A complex of an oxygen vacancy and a magnesium atom occupying a titanium lattice site (VO–MgTi) in rutile titanium(IV) oxide (No. 136) (charge 0, atom: O with 2 Ti at 1.85 to 1.87 Å and 1 Mg at 1.94 Å, 1.9 Å from the defect) was studied in r2SCAN ΔSCF (remark: such values missed their lab check), where its core-level O 1s binding-energy shift (relative to the perfect crystal) equals -0.13 eV, its initial-state part of the O 1s shift (relative to the perfect crystal) equals -0.33 eV and its final-state (screening) part of the O 1s shift (relative to the perfect crystal) equals 0.20 eV.
Within LAK ΔSCF on r2SCAN geometries, an O atom (neighbours In at 2.04 Å (which has 4 O), In at 2.11 Å (5 O), In at 2.30 Å (5 O), In at 2.35 Å (6 O); 2.62 Å from the defect) at an O vacancy holding one H (charge +1; as H on metal; the missing O was bonded to 3 In and 1 Zn; nearest metals In at 1.9 Å, In at 2.3 Å, In at 2.3 Å, Zn at 2.7 Å and In at 3.3 Å) in In-Zn-O in the amorphous phase (In:Zn at. ratio 2:1) (remark: not checked against measurements; a learned potential made the glass; without the cell's charged background, about 0.2 eV higher per unit of positive charge) is found to have a core-level O 1s binding-energy shift (relative to its element's mean in the defect-free film) of 0.13 eV.
An O atom (bonded to 3 Al at 1.75 to 1.87 Å; 2.9 Å from the defect's centre; 2.8 Å into the amorphous Al2O3 from the interface) at an O vacancy (charge +2; 0.8 Å into the amorphous Al2O3 from the interface) in a stack of Al2O3/cation-terminated In0.5Ga0.5As(001) was studied in HSE06 ΔSCF (remark: atoms' shifts narrowly missed their lab check; one small model of the interface; the alloy is an ordered stand-in; atoms move off their sites), where its core-level O 1s binding-energy shift (relative to the same atom without the defect) equals 1.02 eV.
A complex of the hydrogen interstitial and a barium atom occupying a hafnium lattice site (H_{i}–Ba_{Hf}) in monoclinic hafnium(IV) oxide (charge -1, atom: O with 2 Hf at 1.94 to 2.05 Å and 1 Ba at 2.38 Å, 2.4 Å from the defect) was studied in r2SCAN ΔSCF (remark: such values missed their lab check), where its core-level O 1s binding-energy shift (relative to the same site in the perfect crystal) equals -0.90 eV, its core-level O 1s binding-energy shift (relative to the mean over O's sites in the perfect crystal) equals -1.14 eV, its initial-state part of the O 1s shift (relative to the same site in the perfect crystal) equals -0.88 eV and its final-state (screening) part of the O 1s shift (relative to the same site in the perfect crystal) equals -0.02 eV.
Within HSE06 ΔSCF on r2SCAN geometries, Al on Ge's site next to a vacancy of O in alpha-quartz GeO2 (P3121) (charge +1, atom: O with 1 Al at 1.70 Å and 1 Ge at 1.71 Å, 1.7 Å from the defect) (remark: such values missed their lab check) is found to have a core-level O 1s binding-energy shift (relative to the perfect crystal) of -0.45 eV.
Within HSE06 ΔSCF on r2SCAN geometries, an O atom (neighbours Ga at 1.92 Å (which has 4 O), Ga at 2.00 Å (5 O), In at 2.32 Å (6 O), In at 2.34 Å (6 O); 2.5 Å from the defect) at an O vacancy (charge +2; the missing O was bonded to 3 In and 1 Ga; nearest metals In at 2.0 Å, In at 2.0 Å, Ga at 2.2 Å, In at 2.6 Å and Ga at 3.7 Å) in In-Ga-O in the amorphous phase (In:Ga at. ratio 3:1) (remark: not checked against measurements; a learned potential made the glass; without the cell's charged background, about 0.2 eV higher per unit of positive charge) is found to have a core-level O 1s binding-energy shift (relative to its element's mean in the defect-free film) of 0.53 eV.
An O atom (of a hydroxyl; neighbours Ga at 1.86 Å (which has 4 O), In at 2.32 Å (4 O); H at 0.989 Å; 0.99 Å from the defect) at interstitial H (charge -1; as a hydroxyl; nearest metals Ga at 2.4 Å, In at 2.6 Å, Ga at 2.7 Å, Ga at 2.9 Å and Ga at 2.9 Å) in In-Ga-O in the amorphous phase (In:Ga at. ratio 1:5) was studied in HSE06 ΔSCF on r2SCAN geometries (remark: a learned potential made the glass; metals trap two of the electrons, and in HSE06 such forms are almost never as stable as charge +1; without the cell's charged background, about 0.2 eV higher per unit of positive charge), where its core-level O 1s binding-energy shift (relative to its element's mean in the defect-free film) equals 0.86 eV.
Within HSE06 ΔSCF on r2SCAN geometries, an O atom (neighbours Ga at 1.94 Å (which has 4 O), Zn at 1.96 Å (4 O), Zn at 1.97 Å (4 O), Zn at 2.01 Å (3 O); 2.57 Å from the defect) at an O vacancy (charge +2; the missing O was bonded to 4 Zn; nearest metals Zn at 2.4 Å, Zn at 2.8 Å, Zn at 3.0 Å, Zn at 3.1 Å and Ga at 3.6 Å) in amorphous In-Ga-Zn oxide (In:Ga:Zn = 1:3:6) (remark: not checked against measurements; a learned potential made the glass; includes a lasting rearrangement of the glass; without the cell's charged background, about 0.2 eV higher per unit of positive charge) is found to have a core-level O 1s binding-energy shift (relative to its element's mean in the defect-free film) of 0.85 eV.
Within LAK ΔSCF on r2SCAN geometries, an O atom (neighbours Ga at 1.85 Å (which has 4 O), Ga at 1.88 Å (5 O), Ga at 1.99 Å (5 O)) in non-crystalline In–Ga–Zn oxide with [In]:[Ga]:[Zn] = 3:1:1 (pristine structure from quench run 7) (remark: not checked against measurements; a learned potential made the glass) is found to have a core-level O 1s binding-energy shift (relative to its element's mean in the defect-free film) of 0.26 eV.
Within HSE06 ΔSCF on r2SCAN+rVV10 geometries, an O atom (in a molecule with no bond to the surface; bonded to H and C; donating an H bond to O) of intact adsorbed hexafluoroacetylacetone (enol) on Si3N4 (amorphous, 4.3 NH2 + 4.3 NH per nm²) (surface concentration Γ = 0.86 nm⁻²) (remark: not checked against measurements; one small patch, and a learned potential made the glass; the surface is metastable, as it has a lower form; at best metastable, as a reacted form is lower; less sure, as electrons probably drifted into a level that the hole pulls down; a charge-transfer final state, so the main line may lie higher) is found to have a core-level O 1s binding-energy shift (relative to O bonded to H and C in gaseous Hhfac) of -2.00 eV.
Within PBEsol ΔSCF on HSE06 geometries, an O atom (bonded to 1 C at 1.43 Å and 1 Si at 1.62 Å with an angle of 135°; 2.6 Å from the defect's centre; 0.6 Å into the amorphous SiO2 from the interface at the C face (000-1) of 4H-SiC) at interstitial H (charge +1; at the interface at the C face (000-1) of 4H-SiC) in a stack of nitrided SiO2 on the polar faces of 4H-SiC (remark: atoms' shifts narrowly missed their lab check; one small model of the interface) is found to have a core-level O 1s binding-energy shift (relative to the mean line inside the amorphous SiO2 without the defect) of 0.25 eV, an initial-state part of the O 1s shift (relative to the mean line inside the amorphous SiO2 without the defect) of 1.08 eV and a final-state (screening) part of the O 1s shift (relative to the mean line inside the amorphous SiO2 without the defect) of -0.83 eV.
Within PBEsol ΔSCF on r2SCAN+rVV10 geometries, an O atom (bonded to C and Si) of intact adsorbed (3-aminopropyl)triethoxysilane on Ru(0001) with one hcp-bound O atom per four top-layer Ru atoms (2×2 periodicity) (surface concentration Γ = 0.57 nm⁻²) (remark: not checked against measurements; the hole is probably overscreened in this small cell) is found to have a core-level O 1s binding-energy shift (relative to O bonded to C and Si in gaseous APTES, after adding the adsorbate-free surface's work function) of 0.65 eV.
An O atom (bonded to 1 H at 1.01 Å and 2 Al at 1.75 to 1.85 Å; bonded to the added H; 2.3 Å into the amorphous Al2O3 from the interface) at an O vacancy with added 2 H (charge +4; 2.0 Å into the amorphous Al2O3 from the interface) in a stack of a-Al2O3-coated a-SiO2 was studied in HSE06 ΔSCF (remark: atoms' shifts narrowly missed their lab check; one small model of the interface; includes a wider rearrangement of the stack; an unsure alignment; atoms move off their sites; the passivant doesn't stay bonded at the defect), where its core-level O 1s binding-energy shift (relative to the same atom without the defect) equals 3.85 eV.
Within LAK ΔSCF on r2SCAN geometries, an O atom (neighbours Ga at 1.84 Å (which has 4 O), In at 2.15 Å (5 O), In at 2.16 Å (6 O); 3.11 Å from the defect) at an O vacancy with one H 2.1 Å away (charge -1; as H on metal; the missing O was bonded to 2 In and 1 Ga; the metals nearest to the vacant site are Ga at 1.5 Å, In at 1.7 Å, In at 2.3 Å, Ga at 3.8 Å and In at 3.9 Å) in amorphous In-Ga-Zn oxide (In:Ga:Zn = 2:1:1) (remark: not checked against measurements; a learned potential made the glass; metals trap two of the electrons, and in HSE06 such forms are almost never as stable as charge +1; without the cell's charged background, about 0.2 eV higher per unit of positive charge) is found to have a core-level O 1s binding-energy shift (relative to its element's mean in the defect-free film) of -0.21 eV.
An O atom (bonded to 1 H at 0.96 Å and 2 In at 2.10 to 2.19 Å; bonded to the added H; 4.0 Å into the amorphous InGaZnO4 from the interface) at an O vacancy with added 2 H (charge +4; 6.0 Å into the amorphous InGaZnO4 from the interface) in a stack of a-SiO2-coated a-InGaZnO4 was studied in PBEsol ΔSCF on HSE06 geometries (remark: atoms' shifts narrowly missed their lab check; one small model of the interface; includes a wider rearrangement of the stack; an unsure alignment; the passivant doesn't stay bonded at the defect), where its core-level O 1s binding-energy shift (relative to the same atom without the defect) equals 1.85 eV, its initial-state part of the O 1s shift (relative to the same atom without the defect) equals 1.20 eV and its final-state (screening) part of the O 1s shift (relative to the same atom without the defect) equals 0.65 eV.
An O atom (neighbours Zn at 1.97 Å (which has 4 O), In at 2.10 Å (6 O), In at 2.19 Å (4 O), In at 2.42 Å (7 O); 3.58 Å from the defect) at an O vacancy (charge 0; the missing O was bonded to 3 In and 1 Ga; nearest metals In at 1.9 Å, In at 2.1 Å, In at 2.3 Å, Ga at 2.9 Å and Zn at 3.3 Å) in non-crystalline In–Ga–Zn oxide with [In]:[Ga]:[Zn] = 3:1:2 was studied in r2SCAN ΔSCF (remark: not checked against measurements; a learned potential made the glass), where its core-level O 1s binding-energy shift (relative to its element's mean in the defect-free film) equals -0.51 eV.
Within HSE06 ΔSCF on r2SCAN geometries, an O atom (neighbours Ga at 1.85 Å (which has 5 O), Ga at 1.85 Å (5 O), In at 2.07 Å (5 O); 3.45 Å from the defect) at interstitial H (charge -1; as H on metal; nearest metals In at 1.8 Å, Ga at 2.2 Å, Ga at 2.5 Å, Ga at 2.7 Å and In at 2.8 Å) in non-crystalline In–Ga–Zn oxide with [In]:[Ga]:[Zn] = 1:4:1 (remark: not checked against measurements; a learned potential made the glass; usually not the lowest form at this charge; includes a lasting rearrangement of the glass; without the cell's charged background, about 0.2 eV higher per unit of positive charge) is found to have a core-level O 1s binding-energy shift (relative to its element's mean in the defect-free film) of -0.13 eV.
An O atom (neighbours Ga at 1.86 Å (which has 4 O), Ga at 1.92 Å (5 O), Ga at 1.98 Å (6 O)) in amorphous-phase Ga2O3 (pristine structure from quench run 8) was studied in LAK ΔSCF on r2SCAN geometries (remark: not checked against measurements; a learned potential made the glass), where its core-level O 1s binding-energy shift (relative to its element's mean in the defect-free film) equals -0.89 eV.
Within HSE06 ΔSCF on r2SCAN geometries, a complex of an oxygen vacancy and a gallium atom occupying a magnesium lattice site (VO–GaMg) in magnesium monoxide (MgO) (charge +1, atom: O with 5 Mg at 2.09 to 2.12 Å and 1 Ga at 2.13 Å, 2.1 Å from the defect) (remark: such values missed their lab check) is found to have a core-level O 1s binding-energy shift (relative to the perfect crystal) of 0.33 eV.
An O atom (neighbours Zn at 1.98 Å (which has 4 O), In at 2.03 Å (6 O), In at 2.06 Å (5 O)) in amorphous In-Ga-Zn oxide (In:Ga:Zn = 5:1:6) (defect-free, quenched sample 5) was studied in LAK ΔSCF on r2SCAN geometries (remark: not checked against measurements; a learned potential made the glass), where its core-level O 1s binding-energy shift (relative to its element's mean in the defect-free film) equals -0.53 eV.
An O atom (bonded to 1 Si at 1.62 Å and 1 As at 1.90 Å with an angle of 119°; bonded to the added As; 0.8 Å into the amorphous Si3N4 from the interface) at a Si dangling bond (backed by two N and one O) with As in place of the Si (charge -2; at the interface) in a stack of SiO2 on Si3N4 was studied in r2SCAN ΔSCF on HSE06 geometries (remark: atoms' shifts narrowly missed their lab check; one small model of the interface), where its core-level O 1s binding-energy shift (relative to the same atom without the defect) equals -2.62 eV.
An O atom (in C5HCuF6O2; bonded to C and Cu; one of 2 alike) of the adsorbed product of the step Si-H* + Cu(hfac)2 → Si-Cu(hfac)* + Hhfac on silicon (100) surface in the 2×1 reconstruction with one hydrogen atom bonded to each dimer atom (surface concentration Γ = 0.85 nm⁻²) was studied in r2SCAN ΔSCF on r2SCAN+rVV10 geometries (remark: not checked against measurements; the product may have lower forms; less sure, as electrons probably drifted into a level that the hole pulls down), where its core-level O 1s binding-energy shift (relative to O bonded to 2 H in gaseous H2O) equals -3.57 eV and its final-state (screening) part of the O 1s shift (relative to O bonded to 2 H in gaseous H2O) equals -4.16 eV.
An O atom (bonded to 1 H at 0.99 Å, 1 Zn at 2.17 Å, 1 In at 2.18 Å and 1 Hf at 2.28 Å; bonded to the added H; 0.5 Å into the amorphous In3GaZn2O8 from the interface) at an O vacancy with added 2 H (charge +2; 0.4 Å into the amorphous In3GaZn2O8 from the interface) in a stack of amorphous HfO2 on amorphous In3GaZn2O8 was studied in r2SCAN ΔSCF on HSE06 geometries (remark: atoms' shifts narrowly missed their lab check; one small model of the interface), where its core-level O 1s binding-energy shift (relative to the mean line inside the amorphous In3GaZn2O8 without the defect) equals 2.08 eV.
An O atom (bonded to C and Si; one of 3 alike) of intact adsorbed (3-aminopropyl)triethoxysilane on bare Cu(111) slab (surface concentration Γ = 0.67 nm⁻²) was studied in RPBE ΔSCF on r2SCAN+rVV10 geometries (remark: not checked against measurements; the hole is probably overscreened in this small cell), where its core-level O 1s binding-energy shift (relative to O bonded to C and Si in gaseous APTES, after adding the adsorbate-free surface's work function) equals -0.35 eV.
Within PBEsol ΔSCF on HSE06 geometries, an O atom (bonded to 3 Zr at 2.07 to 2.24 Å; 2.3 Å from the defect's centre; 4.7 Å into the amorphous ZrO2 from the other interface) at an O vacancy (charge +2; 5.5 Å into the amorphous ZrO2 from the interface) in a stack of a-ZrO2-coated a-Al2O3 (remark: atoms' shifts narrowly missed their lab check; one small model of the interface; includes a wider rearrangement of the stack) is found to have a core-level O 1s binding-energy shift (relative to the mean line inside the amorphous ZrO2 without the defect) of 0.36 eV, an initial-state part of the O 1s shift (relative to the mean line inside the amorphous ZrO2 without the defect) of 0.40 eV and a final-state (screening) part of the O 1s shift (relative to the mean line inside the amorphous ZrO2 without the defect) of -0.04 eV.
Within PBEsol ΔSCF on HSE06 geometries, an O atom (bonded to 2 Si at 1.62 to 1.68 Å with an angle of 124°; 2.6 Å from the defect's centre; 1.5 Å into the amorphous SiO2 from the interface) at an O vacancy (charge 0; 1.8 Å into the amorphous SiO2 from the interface) in a stack of Si0.75Ge0.25(001)/SiO2 heterostructure with the Si0.75Ge0.25 epitaxially strained to Si (remark: atoms' shifts narrowly missed their lab check; one small model of the interface; the alloy is an ordered stand-in) is found to have a core-level O 1s binding-energy shift (relative to the same atom without the defect) of -0.31 eV, an initial-state part of the O 1s shift (relative to the same atom without the defect) of -0.08 eV and a final-state (screening) part of the O 1s shift (relative to the same atom without the defect) of -0.23 eV.
Within HSE06 ΔSCF, an O atom (bonded to 4 Hf at 2.06 to 2.44 Å; 4.1 Å from the defect's centre; 2.8 Å into the amorphous HfO2 from the interface) at interstitial O (charge -2; 0.3 Å into the amorphous SiO2 from the interface) in a stack of a-HfO2-coated a-SiO2 (remark: atoms' shifts narrowly missed their lab check; one small model of the interface; includes a wider rearrangement of the stack; atoms move off their sites) is found to have a core-level O 1s binding-energy shift (relative to the mean line inside the amorphous HfO2 without the defect) of -0.45 eV.
An O atom (neighbours Ga at 1.82 Å (which has 4 O), Ga at 1.89 Å (4 O), In at 2.08 Å (5 O); 3.35 Å from the defect) at an O vacancy holding one H (charge +1; as H on metal; the missing O was bonded to 1 In and 2 Ga; nearest metals Ga at 1.7 Å, Ga at 2.1 Å, In at 2.5 Å, Ga at 3.0 Å and Zn at 3.6 Å) in non-crystalline In–Ga–Zn oxide with [In]:[Ga]:[Zn] = 3:2:1 was studied in r2SCAN ΔSCF (remark: not checked against measurements; a learned potential made the glass; without the cell's charged background, about 0.2 eV higher per unit of positive charge), where its core-level O 1s binding-energy shift (relative to its element's mean in the defect-free film) equals 0.19 eV.
An O atom (bonded to H and C; donating an H bond to O) of intact adsorbed acetic acid on fluorinated wurtzite ZnO(10-10) with 11.9 F per nm² (surface concentration Γ = 0.75 nm⁻²) was studied in r2SCAN ΔSCF on r2SCAN+rVV10 geometries (remark: not checked against measurements; the surface is metastable, as it has a lower form), where its core-level O 1s binding-energy shift (relative to O bonded to H and C in gaseous AcOH) equals -0.75 eV, its initial-state part of the O 1s shift (relative to O bonded to H and C in gaseous AcOH) equals 1.12 eV and its final-state (screening) part of the O 1s shift (relative to O bonded to H and C in gaseous AcOH) equals -1.87 eV.
Within r2SCAN ΔSCF, the O atom (of those within 4 Å) whose 1s level changes most at an O vacancy (charge 0) in amorphous In-Zn oxide (In:Zn = 1:3) (remark: not checked against measurements; a learned potential made the glass; most sites may ionize in a larger cell; some sites aren't minima in HSE06; some sites include a lasting rearrangement of the glass) is found to have a core-level O 1s binding-energy shift (relative to its element's mean in the defect-free film, mean over the 11 sites where it's bonded to 1 In and 3 Zn) of 0.09 eV and a core-level O 1s binding-energy shift (relative to its element's mean in the defect-free film, mean over the 7 sites where it's bonded to 4 Zn) of 0.07 eV.
An O atom (neighbours Ga at 1.93 Å (which has 4 O), Ga at 1.94 Å (4 O), Ga at 1.97 Å (4 O), Zn at 2.20 Å (4 O); 1.89 Å from the defect) at an O vacancy (charge +2; the missing O was bonded to 2 Ga and 1 Zn; nearest metals Ga at 1.7 Å, Ga at 2.0 Å, Zn at 2.3 Å, Ga at 2.6 Å and Ga at 2.7 Å) in Ga-Zn-O in the amorphous phase (Ga:Zn at. ratio 1:1) was studied in LAK ΔSCF on r2SCAN geometries (remark: not checked against measurements; a learned potential made the glass; without the cell's charged background, about 0.2 eV higher per unit of positive charge), where its core-level O 1s binding-energy shift (relative to its element's mean in the defect-free film) equals 1.08 eV.
An O atom (neighbours Zn at 1.94 Å (which has 4 O), Zn at 2.04 Å (4 O), In at 2.17 Å (6 O), In at 2.45 Å (4 O); 3.85 Å from the defect) at an O vacancy (charge 0; the missing O was bonded to 1 In and 2 Zn; nearest metals Zn at 1.7 Å, In at 1.8 Å, Zn at 2.3 Å, Zn at 3.4 Å and Zn at 3.5 Å) in In-Zn-O in the amorphous phase (In:Zn at. ratio 1:1) was studied in HSE06 ΔSCF on r2SCAN geometries (remark: not checked against measurements; a learned potential made the glass; the structure isn't a minimum in HSE06), where its core-level O 1s binding-energy shift (relative to its element's mean in the defect-free film) equals -0.47 eV.